First-principles data

Zr2GaN (R3m)
functional: PBEsol
C13: 97.98 GPa
C33: 261.3 GPa
C44: 98.77 GPa
Poisson's ratio (Voigt–Reuss–Hill average): 0.245
polycrystalline longitudinal sound velocity: 6.327 km s⁻¹
speed of sound (shear waves, polycrystal): 3.678 km s⁻¹

ordered Cd0.125Hg0.125Zn0.75Se (P-42m)
functional: PBEsol
C13: 51.48 GPa
C33: 81.04 GPa
C44: 33.14 GPa
Poisson's ratio (Voigt–Reuss–Hill average): 0.327

CaMn4Ge6 (I-42m)
functional: PBEsol
C13: 84.93 GPa
C33: 239.1 GPa
C44: 67.16 GPa
largest local magnetic moment (spin contribution): 1.498 Bohr magnetons
Poisson's ratio (Voigt–Reuss–Hill average): 0.295
polycrystalline longitudinal sound velocity: 5.551 km s⁻¹

Sc2VAlO6 (R3)
functional: PBEsol
C13: 130.3 GPa
C33: 252.9 GPa
C44: 77.93 GPa
largest local magnetic moment (spin contribution): 1.492 Bohr magnetons
Poisson's ratio (Voigt–Reuss–Hill average): 0.323